We ran PBEsol on HSE06 geometries on an N vacancy (charge +1; 2.7 Å into the amorphous Si2N2O from the interface; nearest its centre are O at 0.7 Å, Si at 1.9 Å and Si at 1.9 Å) in a stack of Si2N2O/Si(001) (remark: atoms' shifts narrowly missed their lab check; one small model of the interface; atoms move off their sites) and found that its initial-state O 1s binding-energy shift caused by the defect (one atom 0.7 Å from the defect's centre) is 2.28 eV, its initial-state Si 2p binding-energy shift caused by the defect (one atom 1.9 Å from the defect's centre, the lower in value of 2 sorts there) is 1.18 eV, its initial-state Si 2p binding-energy shift caused by the defect (one atom 1.9 Å from the defect's centre, the higher in value of 2 sorts there) is 1.27 eV, its initial-state Si 2p binding-energy shift caused by the defect (one atom 2.3 Å from the defect's centre) is 1.15 eV, its initial-state N 1s binding-energy shift caused by the defect (one atom 2.6 Å from the defect's centre, the lower in value of 2 sorts there) is 0.75 eV and its initial-state N 1s binding-energy shift caused by the defect (one atom 2.6 Å from the defect's centre, the higher in value of 2 sorts there) is 0.99 eV. When an O atom (bonded to 3 Ga; 3.06 Å from the defect) at an O vacancy holding one H (charge -1; as H on metal; the missing O was bonded to 3 Ga; nearest metals Ga at 1.4 Å, Ga at 1.7 Å, Ga at 2.1 Å, Ga at 3.1 Å and Ga at 3.5 Å) in a-Ga2O3 is calculated with HSE06 on r²SCAN geometries (remark: such values missed their lab check; a learned potential made the glass; metals trap two of the electrons), the quadrupole coupling C_Q of ¹⁷O is 5.49 MHz. We ran r²SCAN on the P6₃mc phase of ZnO with 1.39% of its zinc atoms replaced by lutetium (5.9×10²⁰ cm⁻³) (neutral dopants on a regular lattice, r2SCAN cell of the dopant-free crystal, SOC off) (remark: the same calculation in HSE06 missed its lab check) and found that its computed change in the band gap (undoped host with as many electrons in jellium) is -0.012 eV, its rise of the absorption edge (undoped host with as many electrons in jellium) is 0.947 eV, its optical effective mass (undoped host with as many electrons in jellium) is 0.395 m_e and its unscreened plasma energy (undoped host with as many electrons in jellium) is 1.43 eV. We ran RPBE//rev-vdW-DF2 on the reaction AlH(CH3)2* → Al(CH3)2* + H* on Al-terminated RuAl(100) precovered with 2.5 Me-amd per nm² (1.61 nm² cell, Me-amd: N,N'-dimethylacetamidinate) (remark: this method puts whole depositions too far uphill) and found that its reaction energy (each species adsorbed separately) is 0.67 eV.